Calculated properties

t-phase Hf₀.₅Zr₀.₅O₂ (P42/nmc) with 6.25% Ga (cation-site basis) and 1.56% compensating O vacancies (O-site basis), -3% biaxial strain relative to the polar phase's (001) plane, lowest-energy orientation for this phase, one Hf₁₅Zr₁₅Ga₂O₆₃ SQS cell; DFT (LDA) (remark: not checked against measurements); shortest edge of the pseudocubic cell: 4.836 Å; middle edge of the pseudocubic cell: 5.030 Å; longest edge of the pseudocubic cell: 5.152 Å
Mg-doped m-ZrO₂ (P21/c), 3.12 cat% Mg, with 1.56% compensating O vacancies, +3% biaxial strain relative to the polar phase's (001) plane, lowest-energy orientation for this phase, one Zr₃₁MgO₆₃ SQS cell; r2SCAN+rVV10 (remark: not checked against measurements); shortest edge of the pseudocubic cell: 5.112 Å; middle edge of the pseudocubic cell: 5.210 Å; longest edge of the pseudocubic cell: 5.419 Å
non-polar orthorhombic (Pbcn) HfO2 with Zr on 25% of the cation sites, with the dopants filling adjacent cation planes in turn, normal to the polar phase's c axis, Hf₂₄Zr₈O₆₄ supercell, zero stress; r2SCAN+rVV10; shortest edge of the pseudocubic cell: 4.924 Å; middle edge of the pseudocubic cell: 5.207 Å; longest edge of the pseudocubic cell: 5.707 Å
HfO₂ in the antipolar Pbca structure, dual-substituted on the cation sublattice with 12.5% Ga and 12.5% Ta, zero stress, one Hf₂₄Ga₄Ta₄O₆₄ special quasirandom structure (SQS); DFT (PBEsol) (remark: not checked against measurements); shortest edge of the pseudocubic cell: 4.946 Å; middle edge of the pseudocubic cell: 5.010 Å; longest edge of the pseudocubic cell: 5.171 Å